According to HSE, O vacancy in amorphous In–Zn–O with a cation ratio In:Zn of 1:3 (153-atom sample no. 5, Fermi level at the conduction band minimum, against ½O2) (remark: a learned potential made the glass; not checked against measurements) has an E_form,min + E_mig (long-range), charge +2 of 3.29 eV.

At the r²SCAN level, V_O defect in amorphous InGaZnO4 with a low density of 4.75 g/cm³ (168-atom sample no. 2, Fermi level at the conduction band minimum, against ½O2) (remark: a learned potential made the glass; not checked against measurements) shows an E_form,min + E_mig (long-range), charge +2 of 4.47 eV.

At the HSE06 (relaxed in HSE06) level, O vacancy in amorphous Ga–Zn–O with a cation ratio Ga:Zn of 1:2 (156-atom sample no. 7, Fermi level at the conduction band minimum, against ½O2) (remark: a learned potential made the glass; not checked against measurements; corrected for the glass's own relaxation) shows an E_form,min + E_mig (long-range), charge +2 of 4.60 eV.

According to HSE, an O vacancy in amorphous In-Ga-Zn oxide (In:Ga:Zn = 4:2:3) (168-atom sample no. 3, Fermi level at the conduction band minimum, against ½O2) (remark: a learned potential made the glass; not checked against measurements; corrected for the glass's own relaxation) has an E_form,min + E_mig (long-range), charge +2 of 3.27 eV.

At the HSE level, an O vacancy in amorphous Ga-Zn oxide (Ga:Zn = 1:1) (162-atom sample no. 3, Fermi level at the conduction band minimum, against ½O2) (remark: a learned potential made the glass; not checked against measurements) shows an E_form,min + E_mig (long-range), charge +2 of 4.80 eV.

According to HSE06 (relaxed in HSE06), an O vacancy in amorphous In-Ga-Zn oxide (In:Ga:Zn = 1:4:1) (174-atom sample no. 5, Fermi level at the conduction band minimum, against ½O2) (remark: a learned potential made the glass; not checked against measurements) has an E_form,min + E_mig (long-range), charge +2 of 4.13 eV.

According to HISS, an O vacancy in amorphous In-Ga-Zn oxide (In:Ga:Zn = 5:1:3) (168-atom sample no. 2, Fermi level at the conduction band minimum, against ½O2) (remark: a learned potential made the glass; not checked against measurements; the highest saddle's energy is only estimated; corrected for the glass's own relaxation) has an E_form,min + E_mig (long-range), charge +2 of 3.83 eV.

At the HISS level, interstitial hydrogen in amorphous indium gallium oxide (In:Ga = 3:1) (180-atom sample no. 4, Fermi level at the conduction band minimum, against ½H2) (remark: a learned potential made the glass; the activation energy is too high, to judge by measurements; the highest saddle's energy is only estimated) shows an E_form,min + E_mig (long-range), charge +1 of 0.25 eV.

At the HSE06 (relaxed in HSE06) level, O vacancy in amorphous Ga–Zn–O with a cation ratio Ga:Zn of 5:1 (174-atom sample no. 7, Fermi level at the conduction band minimum, against ½O2) (remark: a learned potential made the glass; not checked against measurements) shows an E_form,min + E_mig (long-range), charge +2 of 5.09 eV.

According to HISS, O vacancy in a-Ga2O3 (180-atom sample no. 8, Fermi level at the conduction band minimum, against ½O2) (remark: a learned potential made the glass; not checked against measurements; the highest saddle's energy is only estimated) has an E_form,min + E_mig (long-range), charge +2 of 6.82 eV.

According to HSE06 (relaxed in HSE06), interstitial hydrogen in amorphous indium gallium oxide (In:Ga = 1:5) (180-atom sample no. 3, Fermi level at the conduction band minimum, against ½H2) (remark: a learned potential made the glass; the activation energy is too high, to judge by measurements) has an E_form,min + E_mig (long-range), charge +1 of 0.75 eV.

At the HSE06 (relaxed in HSE06) level, H_i in a-In-Ga-Zn-O (In:Ga:Zn = 2:1:3) (162-atom sample no. 7, Fermi level at the conduction band minimum, against ½H2) (remark: a learned potential made the glass; the activation energy is too high, to judge by measurements) shows an E_form,min + E_mig (long-range), charge +1 of 0.22 eV.